Relaxed structures from a DFT study of interstitial C near the interface of Al2O3 on 4H-SiC(0001)

They can include metastable forms and reference structures, such as a clean host or a free molecule. Learned potentials proposed many of the starting structures, and made any amorphous part.

A periodic cell (Al100C151H8O162Si150, charge -1, net moment 1 μB), relaxed in HSE06:
571
Lattice="10.6706 11.0892 0 -11.5242 11.0892 0 0.2194 0.2714 24.2736" pbc="T T T"
C -3.357 11.874 0.131
C 7.74 11.878 0.127
C -0.784 3.076 0.231
C -3.796 3.737 0.22
C -4.622 6.645 0.229
C 0.42 8.198 0.214
C -5.521 9.616 0.188
C 5.577 9.619 0.188
C -1.207 14.155 0.227
C -4.218 14.822 0.232
C -7.252 15.516 0.187
C 3.845 15.517 0.181
C -5.047 17.733 0.239
C -0.004 19.287 0.207
C 0.044 0.081 0.292
C -7.678 7.505 0.278
C 3.419 7.505 0.268
C -2.437 8.897 0.272
C -8.521 10.469 0.27
C 2.575 10.467 0.274
C -0.386 11.167 0.304
C -6.36 12.597 0.323
C 4.737 12.596 0.323
C -2.861 19.99 0.263
C 2.202 2.327 0.374
C 1.279 5.23 0.376
C -1.648 5.968 0.435
C 1.78 13.413 0.374
C 0.853 16.31 0.36
C -2.076 17.057 0.433
Si -2.502 2.512 0.798
Si -6.368 6.18 0.771
Si 4.728 6.181 0.774
Si -4.216 8.388 0.805
Si 6.881 8.391 0.803
Si -5.05 11.343 0.81
Si 6.048 11.345 0.81
Si -2.925 13.596 0.803
Si 0.446 1.831 0.885
Si -3.377 5.439 0.91
Si 1.692 7.009 0.87
Si -7.188 9.199 0.904
Si 3.909 9.199 0.902
Si -10.235 9.888 0.883
Si 0.862 9.886 0.89
Si -2.11 10.667 0.869
Si 8.988 10.671 0.86
Si 0.024 12.916 0.889
Si -5.927 14.349 0.854
Si 5.169 14.349 0.85
Si -3.803 16.527 0.916
Si 1.264 18.092 0.861
Si 2.624 4.047 1.006
Si -1.195 7.689 0.999
Si 3.053 12.148 0.989
Si -8.046 12.151 0.985
Si 2.199 15.133 1.001
Si -1.622 18.778 0.992
Si -0.401 4.733 1.064
Si -0.829 15.818 1.051
C -2.508 2.515 2.728
C -6.371 6.217 2.707
C 4.725 6.218 2.711
C -4.202 8.428 2.721
C 6.895 8.431 2.721
C -5.065 11.378 2.726
C 6.033 11.379 2.729
C -2.932 13.602 2.73
C 0.48 1.796 2.778
C -3.375 5.464 2.794
C 1.743 6.961 2.778
C -7.217 9.196 2.776
C 3.88 9.196 2.778
C -10.193 9.916 2.773
C 0.905 9.916 2.781
C -2.086 10.658 2.763
C 9.012 10.66 2.757
C -8.062 12.139 2.827
C 3.037 12.138 2.832
C 0.056 12.884 2.781
C -5.931 14.352 2.756
C 5.166 14.352 2.753
C 2.181 15.107 2.846
C -3.802 16.553 2.799
C 1.312 18.047 2.769
C -1.653 18.787 2.846
C 2.608 4.019 2.851
C -0.389 4.735 2.893
C -1.224 7.696 2.851
C -0.815 15.822 2.883
Si -1.239 1.296 3.394
Si -2.111 4.228 3.436
Si -5.089 4.989 3.391
Si 3.038 5.754 3.421
Si -2.945 7.196 3.414
Si -5.922 7.939 3.36
Si 5.175 7.941 3.364
Si -8.921 8.683 3.406
Si 2.179 8.683 3.417
Si -0.807 9.431 3.422
Si -3.792 10.152 3.379
Si 7.306 10.155 3.381
Si -6.763 10.902 3.41
Si 4.335 10.901 3.416
Si -9.779 11.639 3.414
Si 1.32 11.637 3.421
Si -1.664 12.383 3.396
Si -4.641 13.109 3.367
Si 6.455 13.111 3.368
Si -7.621 13.871 3.435
Si 3.477 13.872 3.434
Si -2.536 15.316 3.435
Si -5.518 16.08 3.395
Si 2.611 16.842 3.413
Si -3.374 18.287 3.413
Si -1.235 20.523 3.416
Si 0.901 3.504 3.463
Si 0.055 6.473 3.469
Si 0.475 14.593 3.459
Si -0.376 17.56 3.459
C -1.238 1.297 5.291
C 0.905 3.504 5.334
C -2.098 4.241 5.318
C 3.038 5.738 5.313
C 0.056 6.469 5.343
C -2.943 7.205 5.304
C -5.926 7.941 5.268
C 5.169 7.944 5.274
C 2.184 8.681 5.31
C -0.806 9.432 5.304
C -3.796 10.156 5.275
C 7.301 10.158 5.28
C -6.778 10.899 5.292
C 4.319 10.901 5.301
C -9.773 11.638 5.299
C 1.324 11.638 5.306
C -1.664 12.386 5.291
C -4.651 13.115 5.272
C 6.446 13.116 5.274
C -7.629 13.86 5.313
C 3.468 13.867 5.312
C 0.478 14.596 5.331
C -2.526 15.331 5.318
C -5.515 16.084 5.293
C 5.587 16.083 5.287
C 2.61 16.83 5.303
C -0.377 17.558 5.333
C -3.376 18.297 5.303
C 1.754 19.771 5.297
C -1.234 20.524 5.301
Si 0.472 1.777 5.928
Si 2.616 4.007 5.936
Si -0.385 4.739 5.944
Si -3.375 5.483 5.929
Si 4.741 6.231 5.938
Si -1.233 7.706 5.936
Si -4.225 8.436 5.917
Si 6.868 8.44 5.924
Si -7.205 9.172 5.914
Si 3.894 9.174 5.931
Si 0.9 9.909 5.933
Si -2.094 10.658 5.912
Si 9.003 10.661 5.917
Si -5.073 11.388 5.907
Si 6.025 11.392 5.915
Si -8.061 12.129 5.916
Si 3.036 12.138 5.92
Si 0.044 12.87 5.928
Si -2.954 13.608 5.924
Si 8.143 13.609 5.926
Si -5.92 14.356 5.919
Si 5.179 14.359 5.922
Si 2.188 15.102 5.933
Si -0.812 15.829 5.941
Si -3.806 16.572 5.926
Si 4.317 17.315 5.926
Si 1.33 18.052 5.941
Si -1.666 18.797 5.926
Si 0.475 21.002 5.924
Si 1.763 6.962 5.959
C 0.476 1.774 7.804
C 2.617 3.999 7.814
C -0.383 4.739 7.818
C -3.364 5.492 7.808
C 4.74 6.234 7.832
C 1.766 6.949 7.844
C -1.228 7.71 7.814
C -4.227 8.439 7.802
C 6.863 8.443 7.813
C -7.21 9.173 7.804
C 3.889 9.181 7.826
C 0.901 9.899 7.812
C -2.098 10.66 7.79
C 9.001 10.662 7.799
C -5.084 11.386 7.787
C 6.015 11.394 7.797
C -8.061 12.127 7.792
C 3.033 12.148 7.793
C 0.043 12.872 7.803
C -2.961 13.611 7.809
C 8.14 13.613 7.811
C -5.919 14.361 7.804
C 5.182 14.368 7.806
C 2.186 15.104 7.813
C -0.813 15.831 7.82
C -3.797 16.58 7.806
C 4.318 17.314 7.813
C 1.328 18.045 7.822
C -1.665 18.801 7.801
C 0.477 20.994 7.805
Si -0.815 3.005 8.42
Si -2.52 8.935 8.438
Si 8.571 8.937 8.437
Si -5.505 9.663 8.448
Si -8.49 10.408 8.436
Si 2.603 10.427 8.429
Si -0.384 11.138 8.412
Si -3.389 11.878 8.425
Si 7.71 11.886 8.436
Si -6.352 12.629 8.413
Si 4.746 12.643 8.422
Si -9.334 13.357 8.426
Si 1.753 13.38 8.426
Si -1.25 14.098 8.427
Si -7.201 15.589 8.446
Si -2.093 17.082 8.438
Si 3.035 18.541 8.45
Si 0.042 19.271 8.447
Si -0.805 22.223 8.426
Si 1.328 5.217 8.458
Si -1.659 5.992 8.451
Si -4.642 6.715 8.454
Si 3.461 7.465 8.5
Si 0.482 8.166 8.479
Si 5.595 9.68 8.472
Si -4.221 14.87 8.454
Si 6.881 14.874 8.465
Si 3.897 15.588 8.453
Si 0.898 16.322 8.453
Si -5.07 17.805 8.464
C -0.821 2.988 10.288
C 1.329 5.174 10.341
C -1.637 6.013 10.321
C -4.639 6.715 10.333
C -2.522 8.946 10.314
C 8.567 8.945 10.312
C -5.518 9.656 10.346
C -8.492 10.411 10.333
C 2.589 10.46 10.303
C -0.386 11.131 10.283
C -3.414 11.872 10.312
C 7.694 11.886 10.328
C -6.353 12.637 10.28
C 4.739 12.663 10.285
C -9.326 13.343 10.319
C 1.744 13.4 10.319
C -1.27 14.089 10.305
C -7.2 15.583 10.339
C -2.079 17.102 10.305
C -5.059 17.801 10.348
C 3.024 18.537 10.343
C 0.048 19.26 10.341
C -0.801 22.206 10.307
C 3.462 7.482 10.421
C 0.508 8.143 10.388
C 5.594 9.692 10.385
C -4.216 14.891 10.373
C 6.893 14.9 10.376
C 3.891 15.584 10.352
C 0.89 16.312 10.351
Si 0.474 1.763 10.877
Si 2.623 3.965 10.922
Si -0.411 4.721 10.928
Si -7.222 9.166 10.949
Si 0.899 9.904 10.892
Si -2.104 10.669 10.895
Si 8.994 10.662 10.897
Si -8.039 12.131 10.926
Si 3.035 12.193 10.905
Si 0.034 12.863 10.874
Si -2.984 13.59 10.878
Si 8.141 13.608 10.874
Si -5.917 14.347 10.928
Si -0.843 15.83 10.927
Si 4.331 17.316 10.946
Si 0.478 20.976 10.944
Si -3.315 5.564 11.038
Si 4.765 6.23 10.971
Si -1.23 7.737 10.979
Si -4.226 8.433 10.987
Si 6.87 8.434 11.001
Si 3.871 9.261 10.977
Si -5.124 11.38 10.96
Si 5.976 11.436 10.987
Si 5.188 14.367 10.979
Si 2.179 15.108 10.952
Si -3.74 16.634 11.026
Si 1.321 18.021 10.958
Si -1.675 18.82 10.956
Si 1.782 6.846 11.058
H 0.504 1.724 12.351
H 0.044 12.825 12.351
H 4.299 17.306 12.435
O -0.554 4.618 12.505
H 4.786 6.161 12.455
O 0.847 9.817 12.534
O 9.076 10.717 12.532
O -2.015 10.792 12.529
O -3.121 13.498 12.533
O 8.068 13.527 12.538
O -0.962 15.801 12.507
O 2.783 3.854 12.589
O -1.347 7.963 12.627
O -4.191 8.336 12.585
O 6.922 8.277 12.596
O -7.345 9.257 12.601
O 3.74 9.624 12.574
O -5.33 11.419 12.586
O 5.795 11.623 12.626
O -7.903 12.183 12.596
O 3.106 12.348 12.554
O -5.932 14.221 12.598
O 5.218 14.289 12.619
O 2.241 15.131 12.633
O 1.416 17.986 12.622
O -1.78 18.986 12.612
O 0.475 20.789 12.59
O -3.124 5.79 12.65
O 1.908 6.518 12.656
O -3.497 16.771 12.67
Al -2.973 7.484 13.532
Al -6.806 10.84 13.508
Al -7.544 13.831 13.539
Al 4.231 11.142 13.563
Al 6.495 13.419 13.613
Al -2.247 15.351 13.628
Al -3.422 18.522 13.583
Al 1.65 19.601 13.649
Al -1.702 4.008 13.669
Al 2.048 9.039 13.665
Al -0.964 9.578 13.693
Al -2.006 12.256 13.704
Al -4.628 13.437 13.727
Al 3.142 13.849 13.736
Al -1.361 20.508 13.684
Al 2.569 5.235 13.842
Al 9.135 12.094 13.753
Al 2.084 16.546 13.922
O -0.744 2.55 14.147
O -1.304 13.848 14.127
O 10.455 11.081 14.428
O -0.645 11.309 14.394
O -3.344 3.746 14.549
C 3.28 7.972 14.64
O -2.421 8.996 14.608
O -8.333 10.117 14.605
O 2.644 10.558 14.601
O -3.583 12.145 14.597
O 7.528 12.108 14.584
O -6.424 12.824 14.585
O 4.431 12.848 14.589
O -3.845 14.896 14.557
O -2.806 19.959 14.635
O 3.906 4.129 14.73
O 1.572 13.053 14.698
O 2.462 18.188 14.722
O 3.363 6.576 14.835
O 0.456 9.034 14.765
O 3.378 15.431 14.756
O 0.093 19.917 14.773
O 1.286 4.441 14.927
Al -10.015 10.948 14.853
Al 1.032 11.295 14.934
O -9.495 12.663 14.863
O 0.746 15.765 14.944
O -1.294 5.148 15.045
Al 0.164 14.053 15.018
O -1.834 16.427 15.046
Al 0.734 2.718 15.059
O -5.879 10.352 15.132
O -3.381 6.844 15.223
O 5.144 10.505 15.192
O -3.979 17.93 15.257
Al -3.094 5.137 15.657
Al -3.675 16.236 15.737
Al -4.399 11.164 15.762
Al 6.695 11.179 15.782
Al 0.206 5.447 15.906
Al 3.791 9.451 15.959
Al -0.366 16.665 15.993
Al -7.235 9.581 16.062
Al -2.909 8.41 16.208
Al -3.39 19.468 16.248
Al 4.321 12.325 16.266
Al -6.786 12.454 16.262
O 1.034 6.903 16.381
Al 3.975 15.436 16.406
Al -7.132 15.461 16.398
Al 2.919 7.158 16.517
Al 0.424 8.622 16.524
Al 2.411 18.244 16.481
O -10.502 10.648 16.633
O -0.559 13.542 16.617
O 0.536 18.018 16.625
Al -0.04 19.739 16.611
O -0.097 2.387 16.656
O 0.621 10.877 16.652
O -5.318 15.459 16.746
O 5.759 15.46 16.726
O -6.56 7.972 16.834
O -8.764 8.877 16.861
O 2.23 8.905 16.939
O -3.7 10.031 16.91
O 7.384 10.021 16.913
O -5.116 12.476 16.876
O 5.992 12.497 16.854
O -7.58 11.085 17.031
O 4.474 7.944 17.112
O -1.339 8.478 17.112
O 3.512 11.022 17.106
O 3.627 13.799 17.11
O -7.46 13.836 17.166
O -1.812 19.552 17.155
O -2.244 5.051 17.293
O 3.225 5.469 17.308
O -2.676 16.147 17.306
O 2.8 16.611 17.258
Al 0.258 0.926 17.562
O 0.345 4.756 17.612
Al 6.431 14.058 17.649
O -0.127 15.85 17.65
Al -1.05 3.585 17.728
O -3.783 7.463 17.704
Al -0.186 12.146 17.656
Al -4.688 14.036 17.698
Al -1.504 14.681 17.745
Al -9.139 10.435 17.849
O -4.225 18.536 17.768
Al 1.931 10.465 17.88
O -3.001 13.735 18.121
O 8.113 13.72 18.056
Al -5.45 7.773 18.199
Al -2.468 6.449 18.342
Al 1.88 5.138 18.442
Al 5.652 7.776 18.351
O -9.656 12.166 18.372
Al 1.436 16.268 18.409
Al -2.9 17.534 18.382
O -1.45 11.245 18.547
O 1.435 12.254 18.471
O 9.674 11.255 18.552
Al -8.244 13.194 18.606
Al 2.896 13.222 18.593
O 0.16 20.139 18.638
O 0.56 9.102 18.672
Al -3.955 10.313 18.683
Al 7.154 10.326 18.701
Al -1.197 9.053 18.933
O -5.532 9.473 18.892
O 5.603 9.496 18.985
Al -1.614 20.111 18.973
O -0.478 2.67 19.248
O 2.359 3.531 19.232
O -0.845 13.667 19.18
O 1.976 14.677 19.2
O 5.752 14.549 19.343
O -1.291 7.228 19.392
O -8.391 9.988 19.357
O 2.658 10.051 19.431
Al -2.382 12.547 19.405
Al 8.737 12.579 19.387
O -5.364 14.541 19.373
O -1.708 18.297 19.423
O -5.721 6.456 19.515
O -6.921 12.263 19.5
O 4.207 12.285 19.49
O 5.393 6.438 19.614
O -2.878 9.316 19.617
O 8.231 9.315 19.625
O -4.158 11.899 19.559
O 6.972 11.925 19.555
O 1.684 6.424 19.692
Al -6.776 10.451 19.677
Al 4.301 10.469 19.665
O 1.27 17.525 19.689
O -2.961 5.496 19.76
Al 1.786 8.44 19.833
O -3.377 16.559 19.788
Al 1.369 19.501 19.84
Al -4.618 5.107 19.944
Al -5.039 16.18 19.996
Al 0.99 2.842 20.147
Al 0.626 13.898 20.089
Al 5.532 13.132 20.434
Al -5.6 13.126 20.463
O -7.699 8.123 20.607
O 3.402 8.132 20.584
Al -1.675 6.291 20.909
Al -2.088 17.362 20.939
O -0.88 9.701 21.025
O -1.298 20.768 21.001
Al -6.66 6.88 21.056
Al 4.417 6.896 21.115
O -10.013 12.454 21.054
O 1.088 12.461 21.089
O 0.673 4.184 21.219
O -1.907 12.268 21.204
O 9.2 12.25 21.202
O 0.255 15.243 21.177
Al 1.488 5.824 21.436
Al -2.573 9.188 21.417
Al 8.523 9.185 21.423
O -6.577 10.317 21.444
O 4.51 10.333 21.45
Al 1.077 16.884 21.422
O 1.38 9.027 21.544
Al 10.725 11.347 21.501
Al -0.374 11.363 21.513
O 0.959 20.153 21.528
O 3.409 5.473 21.632
O -7.107 13.643 21.617
O 4.003 13.648 21.61
O 2.999 16.558 21.609
O -0.102 6.834 21.736
O -2.825 7.398 21.694
O -0.501 17.92 21.738
O -3.241 18.479 21.71
O -4.652 5.145 21.782
O -4.32 13.423 21.804
O 6.788 13.431 21.793
O -5.059 16.221 21.823
O -5.368 7.87 21.863
O 5.736 7.881 21.888
O -1.863 4.699 22.023
Al -8.059 9.321 22.042
Al 3.033 9.328 22.027
O -3.827 10.358 21.973
O 7.274 10.362 21.972
O -2.266 15.767 22.032
Al -8.541 12.531 22.135
Al 2.58 12.527 22.134
Al -3.262 12.028 22.388
Al 7.841 12.034 22.379
Al -3.444 3.958 22.527
Al -0.027 8.531 22.527
Al -5.341 9.587 22.497
Al 5.753 9.605 22.493
Al -3.855 15.035 22.546
Al -0.438 19.616 22.521
Al -4.207 6.782 22.572
Al 3.52 15.149 22.621
Al -7.591 15.151 22.631
Al -4.63 17.873 22.587
Al -0.67 15.273 22.732
Al -0.273 4.236 22.752
O -8.338 10.959 23.043
O 2.746 10.955 23.049
O 3.531 8.043 23.126
O -7.56 8.055 23.143
O -2.179 20.22 23.142
O 2.604 2.813 23.193
O 1.212 5.277 23.24
O -1.765 9.114 23.152
O -11.143 11.43 23.153
O -0.079 11.421 23.167
O 2.194 13.896 23.196
O 0.802 16.33 23.22
H -6.164 12.867 23.503
H 4.933 12.864 23.503
H -1.376 6.293 23.62
H -1.805 17.371 23.619
